DFT results

Calculations on the reaction Si-O + H2S → Si-SH + H-O of one molecule with one Si-O bond in amorphous HfSiO4 (at one 1.63 Å bond picked for a low transition state, with the attacked Si bonded to 4 O, and the leaving O to 1 Si and 1 Hf at an angle of 121° to the bond, in the product) with r2SCAN+rVV10 (remark: a learned potential made the glass; other bonds change too) yield an internuclear distance r between the attacked silicon and the leaving oxygen of 3.24 Å, a separation between the Si under attack and the incoming molecule's S of 2.15 Å, a distance between the attacking molecule's sulfur and the transferring hydrogen of 3.74 Å and a distance between the leaving O and the transferred H of 0.97 Å.